Task: estimate the DFT-r2SCAN result for an O atom (bonded to 1 In and 2 Zn at 1.85 to 2.04 Å) in a-InGaZnO4 at a low density of 5.24 g/cm³ (quenched sample no. 4, free of defects) (remark: such values missed their lab check; a learned potential made the glass).
Answer: ¹⁷O C_Q 4.35 MHz and quadrupole asymmetry parameter η 0.41